Q: What does LDA give for Ga2Co2Se5 (P-3m1, trigonal)?
A: The magnetic moment per atom is 0.05 μ_B/atom.

Task: estimate the HSE06 result for PbV2 (I4/mmm, tetragonal).
Answer: D(E) averaged from about 0.2 eV below to about 0.2 eV above EF 0.391 states/eV per atom and average electron speed at the Fermi level 4.848 10⁵ m/s

Q: What does r²SCAN+D3(BJ) give for NbSCl2 (C2, monoclinic)?
A: The ΔEf is -1.32 eV per atom.

Task: estimate the PET-OMat-S (machine-learned potential) result for GaCdSbSe (R3m, rhombohedral).
Answer: lowest ω_opt(Γ) (< 0 if imaginary) 36.73 cm-1

Q: What does PBEsol give for RuNiLaGe2 (I-4m2, tetragonal) (remark: without LO-TO splitting)?
A: The highest Γ-point phonon frequency is 282 cm-1.

Experiment gives unstrained SnSe (orthorhombic, Pnma) a hole mass of 0.15 m_e (density-of-states).
Task: estimate the GLLB-SC result for alpha-SnSe (Pnma, orthorhombic) (shear strain of +1.12% between the [010] and [001] directions).
Answer: hole effective mass (harmonic mean over directions) 0.350 m_e

Q: What does PET-OMat-S (machine-learned potential) give for FeRe (Pmma, orthorhombic)?
A: The ΔEf is -0.02 eV per atom.

Task: estimate the r2SCAN result for MoTaN2 (Pmm2, orthorhombic).
Answer: density ρ 12.08 g/cm3, mean NN distance 2.196 Å, cell length a 2.866 Å, lattice parameter b 2.907 Å, length of lattice vector c 5.032 Å and ⟨dNN⟩ (Ta site, 6-fold coordination) 2.198 Å

Q: What does PBEsol give for Cu2Mg4S5O (C2/m, monoclinic)?
A: The density ρ is 3.338 g/cm3, the mean NN distance is 2.208 Å, the cell length a is 6.279 Å, the lattice parameter b is 13.12 Å, the length of lattice vector c is 4.988 Å and the β angle of the conventional unit cell is 104.1 deg.

Q: What does r2SCAN give for Sr3TiSnO7 (I4mm)?
A: The hole effective mass (harmonic mean over directions) is 1.457 m_e.

Q: What does HSE06+D3(BJ) give for BiAs7O12 (P1, triclinic)?
A: The calculated E_gap is 3.62 eV.

Task: estimate the PBEsol result for NiAl3 (P63/mmc).
Answer: D(E) averaged from about 0.2 eV below to about 0.2 eV above EF 0.502 states/eV per atom

Task: estimate the TM result for Mo3Ru3AgAl (Pmm2).
Answer: D(E) averaged from about 0.2 eV below to about 0.2 eV above EF 0.951 states/eV per atom

Q: What does PBEsol give for RhK2CsO2 (I4/mmm, tetragonal) (+1% (001) biaxial strain)?
A: The magnetic moment per atom is 0.33 μ_B/atom.

Task: estimate the r2SCAN result for ordered Nb2In0.5Ga0.5C (P-6m2, hexagonal).
Answer: power reflection coefficient at 589 nm 46.77 %, index of refraction at 589 nm 3.935, imaginary part of the refractive index at 589 nm 2.284, index of refraction at 193 nm 2.052 and imaginary part of the refractive index at 193 nm 2.360

Task: estimate the r²SCAN+rVV10 result for Ga2Cu2La (P4/nmm, tetragonal).
Answer: D(E) averaged from about 0.2 eV below to about 0.2 eV above EF 0.588 states/eV per atom

Task: estimate the LDA result for HfOSe (P4/nmm, tetragonal) (-0.75% (110) biaxial strain).
Answer: calculated E_gap 0.76 eV

Q: What does HSE06 give for Zn4Co5Ta (P4/mmm, tetragonal) (remark: doubtful: the cell isn't fully relaxed)?
A: The ΔEf is -0.10 eV per atom.

Q: What does LDA give for PtNbS2Se2 (Pm, monoclinic) (at 3 GPa)?
A: The D(E) averaged from about 0.2 eV below to about 0.2 eV above EF is 0.489 states/eV per atom.

Q: What does HSE06 give for Pb2AgCuS2F2 (P-4m2) (remark: doubtful: it includes the strain energy of another functional's geometry)?
A: The ΔEf is -1.08 eV per atom.

Task: estimate the r2SCAN result for Pb4Mn (Fmmm, orthorhombic) (+2% biaxial (001) strain at constant perpendicular cell length) (remark: not the ground state).
Answer: magnetic moment per atom 0.00 μ_B/atom

Q: What does LDA (VWN) give for CdMnS2 (P-4m2, tetragonal) (constrained to the MnCoS2 lattice)?
A: The D(E) averaged from about 0.2 eV below to about 0.2 eV above EF is 0.903 states/eV per atom, the average electron speed at the Fermi level is 2.304 10⁵ m/s, the spin polarization near the Fermi level is -30.25 % and the largest single-site spin moment (m_max) is 3.055 Bohr magnetons.

Q: What does SevenNet-0 (machine-learned potential) give for InLi2AgF6 (R3, rhombohedral)?
A: The Hill-averaged shear modulus GH is 8.01 GPa, the VRH Young's modulus is 21.61 GPa, the second-order elastic constant C11 is 48.87 GPa, the second-order elastic constant C12 is 22.90 GPa, the second-order elastic constant C13 is 9.04 GPa and the second-order elastic constant C33 is 40.40 GPa.

Task: estimate the MACE-MPA-0 (machine-learned potential) result for In6PtSr (P4/mmm, tetragonal).
Answer: Hill-averaged shear modulus GH 17.79 GPa, VRH Young's modulus 47.46 GPa, second-order elastic constant C11 72.73 GPa, second-order elastic constant C12 31.71 GPa, second-order elastic constant C13 37.86 GPa and second-order elastic constant C33 67.08 GPa